Computed values

Within PBEsol, tetragonal Pt₈CuAg₃ (#115) (remark: doubtful: the cell and its end members may not have kept one structure) is found to have an alloy formation enthalpy from the Fd3̄m parent compounds Pt₂Ag and Pt₂Cu of 2.309 meV atom⁻¹.

Within PBEsol, Pt4CuAg (I-4m2) is found to have an alloy formation enthalpy from the Fd3̄m parent compounds Pt₂Ag and Pt₂Cu of 4.252 meV atom⁻¹.